Simulation summary

Q: What does PBE+D3(BJ) give for Mo1 Re1 S2 Te2 in P-6m2?
A: The formation energy per atom is -0.4 eV/atom.